Calculated properties

| Formula | Symmetry | Method | Remark | Formation energy per atom [eV/atom] |
|---|---|---|---|---|
| monoclinic NbFe<sub>2</sub>Te<sub>3</sub> | P2<sub>1</sub>/m | LDA | doubtful: it includes the strain energy of another functional's geometry | -0.19 |
| La3ZnN | R-3c | SevenNet-l3i5 (machine-learned potential) | - | -0.75 |
| monoclinic Sn<sub>2</sub>SiSe<sub>3</sub>S | Cm | r²SCAN | - | -0.45 |
| orthorhombic HfTiPd<sub>4</sub> | Cmmm | WC | doubtful: it includes the strain energy of another functional's geometry | -0.73 |
| tetragonal NiIn<sub>3</sub> | P4<sub>2</sub>/mnm | PBEsol | - | -0.09 |
| orthorhombic BaSrZn<sub>2</sub>O<sub>4</sub> | Amm2 | HSE06 | - | -2.11 |
| monoclinic La<sub>3</sub>NiCu<sub>3</sub> | C2/m | SOGGA | doubtful: it includes the strain energy of another functional's geometry | -0.13 |
| orthorhombic La<sub>4</sub>Zn<sub>4</sub>Si<sub>3</sub>Ge | Imm2 | LDA | doubtful: it includes the strain energy of another functional's geometry | -0.66 |